Simulation summary

Crystal & Symmetry & Method & Volume [Å³/atom] \\
\hline
AgPt$_{2}$ & Cmmm, #65 & SevenNet-0 (machine-learned potential) & 16.3 \\